Computed values

formula; symmetry; functional; result
LaCuOSe; P4/nmm; the study of doping limits (r2SCAN, against HSE06's band edges); n-type doping limit below the CBM 1.99 eV
NaGaSe2; I-42d; the study of doping limits (r2SCAN+rVV10, against HSE06's band edges); n-type doping limit below the CBM 0.87 eV
double perovskite Sr2SmNbO6; -; the study of doping limits (r2SCAN, against HSE06's band edges); n-type doping limit below the CBM 0.38 eV
K2Cu2TiS4; P42/mcm; the study of doping limits (r2SCAN, against HSE06's band edges); n-type doping limit below the CBM 0.52 eV
Li12HgCd5S12; P-42m; the study of doping limits (r2SCAN+rVV10, against HSE06's band edges); "n-type doping limit below the CBM 1.01 eV; p-type doping limit above the VBM 0.89 eV; lesser of the p-type doping limit above EV and the n-type doping limit below EC 0.89 eV"
Cu2MoO4; Fddd; the study of doping limits (r2SCAN, against HSE06's band edges); "n-type doping limit below the CBM 1.26 eV; p-type doping limit above the VBM -0.09 eV"
K3TlPt2Te4; C2; the study of doping limits (r2SCAN+rVV10, against HSE06's band edges); n-type doping limit below the CBM 0.10 eV
tungstenite (WS2); P63/mmc; the study of doping limits (r2SCAN+rVV10, against HSE06's band edges); "n-type doping limit below the CBM -1.10 eV; p-type doping limit above the VBM -2.20 eV; lesser of the p-type doping limit above EV and the n-type doping limit below EC -2.20 eV"